Calculated properties

Q: What does r2SCAN give for the (010) surface plane of HfWO4 [Cmmm] (film thickness 10.5 Å)?
A: The work function φ is 3.21 eV.

Q: What does PBE+D3 give for a sheet of CaCdI4 [P2/m] (4 layers)?
A: The EA is 3.89 eV.